[r2SCAN+rVV10 shifted to the HSE06 gap] C12H11NO6 (space group P-1): Abbe number = 7.5
[HSE06] RbTi2Cl8 (space group P-1): calculated least direct gap = 0.21 eV
[r2SCAN+rVV10 and r2SCAN] Cd2ZnTe3 (space group Cc): hole polaron mass = 0.61 m_e
[r2SCAN+rVV10] Ag2ScAlSe4 (space group Pmn21): rms displacement along one axis at 0 K (Ag) = 0.059 Å, rms displacement along one axis at 0 K (Sc) = 0.053 Å, rms displacement along one axis at 0 K (Al) = 0.056 Å, rms displacement along one axis at 0 K (Se) = 0.049 Å
[r2SCAN+rVV10] NaSrAuSe2 (space group P2/c): field gradient Vzz (Au) = -50.6 ×10²¹ V/m², field gradient's asymmetry (Au) = 0.06, quadrupole coupling size (Au) = 669 MHz, highest NQR line (Au) = 335 MHz
[r2SCAN] CaIrGe (space group P4/nmm): quadrupole coupling size (Ir) = 135 MHz, highest NQR line (Ir) = 67.7 MHz
[r2SCAN] Ba2Ir2Ga2B (space group C2/m), 193Ir Mössbauer spectrum: quadrupole splitting (Ir) = 1.70 mm/s, field gradient Vzz (Ir) = 10.7 ×10²¹ V/m², field gradient's asymmetry (Ir) = 0.44
[r2SCAN + SOC] Ti6MoCo (space group I4/mmm): magnetic anisotropy energy = 0.018 meV per magnetic atom
[r2SCAN + SOC] LiFe(PO4)(OH) (space group P-1): magnetic anisotropy constant = 0.13 MJ/m³, magnetic anisotropy energy = 0.069 meV per magnetic atom
[r2SCAN+rVV10 with HSE06 band edges] R3c BiAlO3(11-20) on Fd-3m MgSc2S4(110) (remark: this method missed its lab check): conduction offset (film less substrate) = 0.20 eV
[r2SCAN + SOC] Al4SiC4 (space group P63mc), electrons: highest power factor over relaxation time (300 K) = 8.2 ×10¹⁰ W/(m K² s), highest power factor over relaxation time (600 K) = 23 ×10¹⁰ W/(m K² s), highest power factor over relaxation time (900 K) = 41 ×10¹⁰ W/(m K² s)
[r2SCAN + SOC] VNi2Pd (space group I4/mmm): magnetic anisotropy constant = 0.087 MJ/m³, magnetic anisotropy energy = 0.026 meV per magnetic atom
[r2SCAN] Ca2HgTe4O10Cl2 (space group P-1): field gradient Vzz (Hg) = -14.1 ×10²¹ V/m², field gradient's asymmetry (Hg) = 0.02
[r2SCAN + SOC] ScSnSe3 (space group Cmc21) (remark: The undoped crystal's own electrons and holes change the coefficient by 10 μV/K or more up to 10²¹ per cm³ at 300 K, up to 10²¹ at 600 K and up to 10²¹ at 900 K, and the second set's often at heavier doping and lower temperature too. Those values, of which some even have their sign reversed, hang on the overlap, and on giving electrons and holes the same relaxation time. r2SCAN can close a real gap. HSE06 gives these bands no gap): undoped Seebeck coefficient (a, 900 K) = 4 μV/K
[r2SCAN+rVV10] Ga5P3Te3 (space group Pmm2): rms displacement along one axis at 298 K (Ga) = 0.096 Å, rms displacement along one axis at 298 K (P) = 0.087 Å, rms displacement along one axis at 298 K (Te) = 0.104 Å
[r2SCAN] CaIr2In5 (space group Immm), 193Ir Mössbauer spectrum: quadrupole splitting (Ir) = 2.35 mm/s, field gradient Vzz (Ir) = 14.6 ×10²¹ V/m², field gradient's asymmetry (Ir) = 0.50
[r2SCAN] Mn2Fe(CN)6 (space group P-31m), at 300 K: four phonon percent of heat carrying phonons scattering = 10, tunnelling percent of conductivity = 7
[r2SCAN] TiV6Sn6 (space group P6/mmm): volume = 18.2 Å³ per atom
[r2SCAN + SOC] CoRh4Ir5 (space group P4/mmm): magnetic anisotropy constant = 0.58 MJ/m³, magnetic anisotropy energy = 0.50 meV per magnetic atom
[r2SCAN] Y2Rh3Au (space group R-3m): quadrupole coupling size (Au) = 329 MHz, highest NQR line (Au) = 164 MHz
[r2SCAN] AuSn3As2 (space group Immm), 197Au Mössbauer spectrum: quadrupole splitting (Au) = -0.65 mm/s, field gradient Vzz (Au) = -5.71 ×10²¹ V/m², field gradient's asymmetry (Au) = 0.64
[r2SCAN] a-Nb2O5/1L MoS2 insulator-semiconductor interface (remark: a learned potential made the glass; this method failed its lab check): insulator density = 3.874 g/cm³, insulator's optical permittivity = 4.144
[r2SCAN] Ba2Rh3AuSn4 (space group P-4m2): field gradient Vzz (Au) = 14.2 ×10²¹ V/m², field gradient's asymmetry (Au) = 0.00
[r2SCAN+rVV10] Cs2IrI2Cl4 (space group I4/mmm), 193Ir Mössbauer spectrum: quadrupole splitting (Ir) = 2.78 mm/s, field gradient Vzz (Ir) = 18.0 ×10²¹ V/m², field gradient's asymmetry (Ir) = 0.00